DFT results

AgCuAl2 (space group #99), +3% axial strain along [100] at fixed cross-section; PBEsol; near-Fermi-level density of states (DOS, window half-width ≈ 0.2 eV): 0.378 states/eV per atom; uniaxial stress σ (positive in tension): 3.955 GPa
ZnAl2O4 spinel (space group #227), biaxial ε∥ = -0.8%, (001) plane; PBE (remark: doubtful: the differences between the cells may be largely numerical noise or rounding); effective mass of electrons: 0.34 m_0